First-principles data

Within r2SCAN with HSE06 band edges, substitutional C on the Zr site in ordered Hf0.5Zr0.5O2 in P-1, #2 (chemically ordered alloy) (remark: a charge may not be stable; the carriers may be the host's own; the host's gap may be too narrow; the carriers probably lie mostly on the host's atoms) is found to have an E(+4/+3) - E_VBM of 0.11 eV and an E_CBM - E(+4/+3) of 5.27 eV.

Within DD-RSH-CAM, Si on Zn's site in ZnTe in F-43m (remark: spin-orbit coupling matters here, and is left out; a charge may not be stable) is found to have an E(+2/+1) - E_VBM of 1.18 eV, an E_CBM - E(+2/+1) of 1.62 eV, an E(+1/0) - E_VBM of 1.19 eV and an E_CBM - E(+1/0) of 1.61 eV.